Computed values

We ran MACE-MPA-0 (machine-learned potential) on a Pd_{Pt} center in intermetallic Hf2V3Pt in R-3m, rhombohedral (1 in every 4 substituted) and found that its substitution energy E_sub is 1.26 eV.

We ran DFT-HSE06 on a Nb_{Ti} center (site 2 of 2) in intermetallic Ti2MoAl5 in P4/mmm, tetragonal (1 in every 8 substituted) and found that its substitution energy E_sub is 0.33 eV.

We ran SevenNet-0 (machine-learned potential) on a Se_{As} center in MgSiPAs in I212121, orthorhombic (1 in every 10 substituted) and found that its substitution energy E_sub is -0.85 eV.

When a Zn_{Fe} center in Hf5FeSb2 (hafnium iron antimonide) in C2/c, monoclinic (1 in every 4 substituted) is calculated with DFT (LDA) (remark: doubtful: it includes the strain energy of another functional's geometry), the substitution energy E_sub is 0.28 eV.